First-principles data

A neutral vacancy on the silicon sublattice (site 2 of 5) in Ge4Si7C (No. 146) (24-atom supercell) was studied in rev-vdW-DF2 (remark: doubtful: the moment doesn't fit the electron count, so bands are partly filled on this k-mesh), where its net spin moment of the cell equals 0.520 μB and its largest spin moment on one atom equals 0.099 μB.
Neutral interstitial arsenic in In2Al3PAs4 (No. 1) (30-atom supercell) was studied in DFT-PBEsol (remark: doubtful), where its net spin moment of the cell equals 0.486 μB and its largest spin moment on one atom equals 0.084 μB.